Crystal	Symmetry	Case	Functional	Remark	Result
bare NiAl(110)	-	ordered monolayer of the phosphonic acid C11H26NO3P (R-PO(OH)2 → RPO3H* + ½ H2, R = 11-aminoundecyl), 3.46 molecules per nm², 2 per cell	optB88-vdW on rev-vdW-DF2 geometries	not checked against measurements; noisy by about 0.05 eV	work function of the uncoated surface 4.90 eV
H transfer to the surface (Si2H6* → SiH3SiH2* + H*) on the Si-terminated (112) slab of tetragonal WSi2 with a preadsorbed Br layer of 6.4 atoms nm⁻²	-	1.24 nm² cell	optB88-vdW//rev-vdW-DF2	the same calculation in rev-vdW-DF2 missed its lab check on clean surfaces' barriers; the surface itself rearranges; the layer has a lower arrangement that the search missed; the saddle has no imaginary mode on a rigid slab; the saddle is mainly another motion than the bond's breaking	activation barrier from the adsorbed reactant 1.16 eV
a-In–Ga–Zn–O with cation ratio In:Ga:Zn = 2:3:1	-	O atom (bonded to 1 In, 1 Ga and 2 Zn at 1.94 to 2.27 Å), defect-free, quenched sample 6	HSE06 on r2SCAN geometries	such values missed their lab check; a learned potential made the glass; the sign means little, as η is near 1	quadrupole coupling C_Q of ¹⁷O 1.80 MHz
monoclinic zirconia	P21/c	Ge at the Zr position neighboring Si at the Zr position, charge -1, spin 1/2, about C1 symmetry, nucleus: Si with 4 O at 1.65 to 1.71 Å, part of the defect, 3.95 Å from the atom with the most spin	DD-PBE0 on HSE06 geometries	this charge is never the stable one; the isotropic part lacks core polarization	isotropic ²⁹Si hyperfine coupling a -2.87 MHz; axial ²⁹Si hyperfine coupling b (A∥ = a + 2b) 0.23 MHz
amorphous-phase Nb2O5	-	reaction Nb-O + H2S → Nb-SH + H-O of one molecule with one Nb-O bond, lowest found in a search over such bonds	r2SCAN+rVV10	barely checked against measurements; a learned potential made the glass; probably about 0.2 eV too low, to judge by coupled cluster on molecules; the search is unsure in glasses with a metal; the molecule may have easier ways to react; the attacked bond doesn't fully break; a higher saddle may lie on the way	transition-state energy (relative to the free gas and the empty glass) -0.08 eV
diamond cubic silicon	-	substitutional Au atom neighboring a substitutional Sb atom, charge -1, spin 1/2, about Cs symmetry, nucleus: Au with 3 Si at 2.35 to 2.37 Å and 1 Sb at 2.64 Å, part of the defect and with the most spin	DD-PBE0 on HSE06 geometries	-	net spin on the atom (in its Voronoi cell) 0.183 electrons
R-type (parallel) bilayer GaSe sliding from the AbbA BccB state to the AbbA CaaC state	-	under a vertical pressure of 4 GPa, sites lettered from the bottom, anions in capitals	rev-vdW-DF2	not checked against measurements; sensitive to the choice of valence shells	sliding barrier 49.79 meV per unit cell; sliding barrier per area 4.018 meV/Å²; peak interlayer shear stress 918 MPa
tetragonal (P42/nmc) HfO2 with Lu on 6.25% of the cation sites and compensating vacancies on 1.56% of the O sites	-	clamped to the polar phase's (111) plane at 0% biaxial strain, in its own lowest orientation, one quasi-random Hf30Lu2O63 cell	DFT-LDA	the same calculation in r2SCAN+rVV10 missed its lab check	energy relative to the polar Pca21 film 34.9 meV per formula unit
α-cristobalite SiO2(101) with 4.9 single silanols per nm²	-	C atom (in C6H18N3O3Zr; bonded to 3 H and N; one of 5 alike) of the adsorbed product of the step O-Zr(NMe2)3* + O3 → O-Zr(NMe2)2(NMeCH2-OOOH)* (earlier: Zr(NMe2)4 binds at O-H and loses NMe2 as HNMe2), coverage 0.61 per nm²	PBEsol ΔSCF on r2SCAN+rVV10 geometries	its lab check passed, but had no case like this; the product may have lower forms	core-level C 1s binding energy (from the vacuum level of the adsorbate-free surface, calibrated to one measured line) 290.83 eV
α-Al2O3	R-3c	Mg on Al's site next to Si on Al's site, in its lowest form at each charge	HSE06 hybrid DFT	not checked against measurements	relaxation volume (charge 0) 0.9 Å³; slope of the formation energy with tensile biaxial strain in the (001) plane (charge 0) -21 meV/%; slope of the formation energy with tensile strain under uniaxial stress along [100] (charge 0) -7 meV/%
hydroxylated m-HfO2(-111) with terminal and bridging OH coverages of 2.3 and 2.3 nm⁻²	-	C atom (in C6H14O2Ti; bonded to H, O and 2 C; C-O 1.45 Å, C-C 1.52 Å) of the adsorbed product of the step O-H* + O-Ti(OiPr)3* → (O)2Ti(OiPr)2* + iPrOH (earlier: Ti(OiPr)4 binds at O-H and loses OiPr as iPrOH), coverage 0.76 per nm²	PBEsol ΔSCF on r2SCAN+rVV10 geometries	not checked against measurements; the product may have lower forms	core-level C 1s binding-energy shift (relative to C bonded to H, O and 2 C in gaseous Ti(OiPr)4) -0.94 eV
diamond(100)-(2×1), with one H on each dimer atom, after replacing 11.9 H per nm² by F	-	reaction H(surface) + HF(g) → F(surface) + H2(g), 1.01 nm² cell	r2SCAN+rVV10	this method missed its lab check on metals	mean reaction energy (from zero up to this coverage) 0.89 eV; mean reaction energy (from 7.9 per nm² up to this coverage) 1.23 eV
amorphous ternary oxide containing indium and gallium in a mole ratio of 2 to 1	-	O atom (bonded to 1 In and 2 Ga; 3.13 Å from the defect) at interstitial H (charge -1; as H on metal; nearest metals In at 1.9 Å, In at 2.3 Å, Ga at 3.0 Å, Ga at 3.1 Å and In at 3.2 Å)	LAK on r2SCAN geometries	such values missed their lab check; a learned potential made the glass; usually not the lowest form at this charge	quadrupole coupling C_Q of ¹⁷O 4.81 MHz
SiF_ads + H_ads -> HF_ads + Si_ads on CoSi2(110) (mixed Co/Si-terminated)	-	-	optB88-vdW//rev-vdW-DF2	not checked against measurements	reaction energy (each species adsorbed separately) 1.71 eV
reaction Ru(CH2CHCHCH2)(PhEt)* → Ru(CH2CHCHCH2)* + PhEt* on Ru(0001)	-	PhEt: ethylbenzene	r2SCAN+rVV10//rev-vdW-DF2	the same calculation in rev-vdW-DF2 missed its lab check; a bond is so stretched that an adsorbate may be little more than its pieces	activation barrier from the adsorbed reactant 0.20 eV
TiF4* on Ti-precovered Al-terminated γ-TiAl(110) (19.0 Ti per nm²)	-	1.37 nm² cell	rev-vdW-DF2	the surface itself rearranges; the layer rearranges into a lower form than its reference; it may split as it lands	shortest bond from adsorbate Ti to surface Ti 2.82 Å; shortest bond from adsorbate F to surface Ti 2.08 Å; longest Ti-F bond length within the adsorbate 2.16 Å
cubic boron nitride	F-43m	Sb at the B position, charge +2	HSE06 (partly with r2SCAN force constants) + T-matrix	not checked against measurements; the defect's scattering is probably a little low; a charged defect's resonance can depend on the cell's size; from a small supercell, whose images affect the defect strongly	lowest resonant phonon-scattering frequency (sharp or broad, from the scattering phase shifts) 5.7 THz
InGaZnO4 (space group R3m) doped with 1.4×10²¹ cm⁻³ As on 11.1% of the In sites	-	crystal with Ga and Zn in separate layers, periodic array of neutral dopants, at the undoped r2SCAN lattice, site symmetry m, no spin-orbit coupling	r2SCAN meta-GGA	not checked against measurements; another form is close in energy, and other methods may prefer it	band velocity relative to the undoped band's (corrected for the array's band folding, conduction band, at the level that one electron per dopant would reach) 0.93; spectral weight kept by the unfolded band (conduction band, at the level that one electron per dopant would reach) 87 %; share of the band on As (conduction band, at the level that one electron per dopant would reach) 2.0 %; share of the band on the replaced atom before doping (conduction band, at the level that one electron per dopant would reach) 3.0 %
Si₂O≡Si• defect at the SiO2/Si0.75Ge0.25(001) interface, Si0.75Ge0.25 pseudomorphic to Si	-	0.7 Å into the Si0.75Ge0.25 from interface 2, total charge +1, reaction: Si-F → bare Si + F in a nearby bond	r2SCAN meta-GGA	one path at one site in one model; more than one step, with one saddle converged; not checked against measurements	reverse barrier 1.15 eV
the reaction HCOOH* → CHOH* + O* on Mo(110) precovered with 2.9 (CH3)3CN per nm²	-	1.75 nm² cell	rev-vdW-DF2	this method missed its lab check on clean surfaces' barriers; the clean surface's cell may differ in width	energy of the transition state less that on the clean surface, both relative to the gas 0.42 eV
surface-fluorinated rutile-type SnO2(110) with an areal F density of 9.3 nm⁻²	-	ligand transfer F* + TiCl4 → Cl* + TiFCl3, which hands Cl to a top Sn atom (originally bonded to 5 O and 1 F), 1.29 nm² cell	rev-vdW-DF2//r2SCAN+rVV10	r2SCAN+rVV10 missed its lab check on barriers; a higher saddle may lie on the way; sensitive to the slab's thickness	activation barrier (from the adsorbed state) 0.37 eV; transition-state energy (relative to the separated reactants) 0.06 eV; reverse barrier (from the adsorbed products) 0.81 eV
amorphous ternary oxide containing gallium and zinc in a mole ratio of 2 to 1	-	Ga atom (neighbours O at 1.85, 1.92, 1.93, 1.93 and 2.07 Å; nearest metal Ga at 2.88 Å; 2.37 Å from the defect) at interstitial H (charge +1; as a hydroxyl; nearest metals Zn at 2.4 Å, Ga at 2.4 Å, Ga at 2.5 Å, Zn at 2.6 Å and Ga at 2.7 Å)	HSE06 ΔSCF on r2SCAN geometries	not checked against measurements; a learned potential made the glass; without the cell's charged background, about 0.2 eV higher per unit of positive charge	core-level Ga 2p binding-energy shift (relative to its element's mean in the defect-free film) -0.05 eV
OH/H2O-terminated GaN(0001) (3:1 ratio, all surface Ga atoms capped)	-	band of the O-H stretch of weakly hydrogen-bonded OH bonded to Ga (the higher in wavenumber of 2 such; one mode per cell), 1.0 nm² cell	r2SCAN+rVV10	the slab has an unscreened polarization field	mean length of the stretching bonds 0.964 Å; Cartesian force constant between the bond's two atoms (along the bond) 49.0 eV/Å²; hydrogen-bond length from H to O 2.59 Å
HfO2 layer on the (001) surface of germanium	-	Ge dangling bond (backed by three Ge) (charge 0; spin moment 1 μB; 0.4 Å into the Ge from the interface; nearest its centre are Ge at 0.0 Å, Ge at 2.5 Å and Ge at 2.5 Å) in a stack	PBEsol on HSE06 geometries	atoms' shifts narrowly missed their lab check; one small model of the interface; includes a wider rearrangement of the stack	initial-state Ge 2p binding-energy shift caused by the defect (one atom 0.0 Å from the defect's centre) 0.17 eV; initial-state Ge 2p binding-energy shift caused by the defect (mean over 2 atoms 2.5 Å from the defect's centre, the lower in value of 2 sorts there) -0.03 eV; initial-state Ge 2p binding-energy shift caused by the defect (one atom 2.5 Å from the defect's centre, the higher in value of 2 sorts there) 0.02 eV; initial-state O 1s binding-energy shift caused by the defect (mean over 2 atoms 3.1 Å from the defect's centre) 0.12 eV; initial-state O 1s binding-energy shift caused by the defect (one atom 3.4 Å from the defect's centre) -0.07 eV; initial-state O 1s binding-energy shift caused by the defect (one atom 3.7 Å from the defect's centre) 0.25 eV
clean (111) surface of platinum	-	Cl atom (in AlCl2; bonded to Al) of the adsorbed product of the step AlCl3 → AlCl2* + Cl*, coverage 0.94 per nm²	PBEsol ΔSCF on r2SCAN+rVV10 geometries	its lab check passed, but had no case like this; the program warned about the relaxation's electronic state; the product may have lower forms	core-level Cl 2p3/2 binding energy (from the Fermi level, calibrated to one measured line) 198.21 eV
the reactant complex of the gas-phase silylation Ni(tmeda)Cl2 + SiHCl3 → Ni(SiCl3)(tmeda)Cl + HCl	-	triplet; tmeda: tetramethylethylenediamine	PW6B95-D3(BJ)//ωB97X-D3(BJ)	not checked against measurements	enthalpy at 298 K relative to the separated reactants -26.6 kJ/mol
Ge(111) surface with each topmost Ge atom bonded to one H atom	-	etch step (*Ge)SiH3 + HF(g) + H2O(g) → *GeH + H2O(g) + SiH3F(g) (HF breaking the last Si-Ge back bond, with H2O as the proton's relay), 1.25 nm² cell	rev-vdW-DF2//r2SCAN+rVV10	not checked against measurements	co-adsorption energy of both molecules before reaction (negative if bound) -0.68 eV; reaction energy (from the separated reactants to the separated products) -0.73 eV; reaction energy (from the separated reactants to the adsorbed products, before desorption) -1.13 eV; desorption energy of both gaseous products 0.40 eV
a-In–Ga–Zn–O with cation ratio In:Ga:Zn = 10:1:1	-	O atom (bonded to 4 In; 3.43 Å from the defect) at an O vacancy (charge +2; the missing O was bonded to 3 In; nearest metals In at 1.8 Å, In at 2.4 Å, In at 2.5 Å, In at 3.2 Å and In at 3.3 Å)	r2SCAN meta-GGA	such values missed their lab check; a learned potential made the glass	quadrupole coupling C_Q of ¹⁷O -2.08 MHz; field-gradient asymmetry η 0.59
amorphous-phase ZnSnO3	-	reaction Zn-O + NH3 → Zn-NH2 + H-O of one molecule with one Zn-O bond, at one 1.96 Å bond picked for a low product, with the attacked Zn bonded to 4 O, and the leaving O to 3 Zn and 1 Sn at angles of 98°, 109° and 148° to the bond	rev-vdW-DF2 on r2SCAN+rVV10 geometries	barely checked against measurements; a learned potential made the glass; other bonds change too; probably about 0.2 eV too low, to judge by coupled cluster on molecules; the search is unsure in glasses with a metal; includes the molecule's move from another atom, where it may react more easily; the attacked bond doesn't fully break	activation barrier (from the molecule's lowest state beside the bond) 1.05 eV
H2S-covered zinc-blende ZnS(110) (one molecule per topmost Zn, degree of dissociation into SH and H equal to 1/3)	-	band of the scissor of SH2 bonded to Zn (3 modes per cell) at the reacting site before the step S-H* + MoO2Cl2 → S-MoO2Cl* + HCl, 1.2 nm² cell	DFT (PBEsol)	not checked against measurements; rough, from few k-points	infrared intensity (per cell, summed over both in-plane directions) 560 km/mol
diffusion of the Si vacancy along the coincidence interface of tetragonal MoSi2(110) with β-Si3N4(0001)	-	matched at 3:1 surface cells, rotated by 29.9°, Si3N4 strained by 3.1% and 2.8%	DFT (PBEsol)	the same calculation in r2SCAN missed its lab check; an idealized interface	segregation energy from the same defect in bulk MoSi2 (negative if bound) -0.07 eV
clean (111) surface of aluminum	-	O atom (bonded to 3 Al of the surface) of reacted N2O (split into N2 (with no bond to the surface) and O (on Al)), coverage 0.91 per nm²	r2SCAN on r2SCAN+rVV10 geometries	other products may be lower	Bader charge of O (ground state) -1.76 e; Bader charge of O (with the core hole, counting its charge) -1.08 e; adsorbate's gain of Bader electrons with the core hole (which overstates the charge transfer) 0.32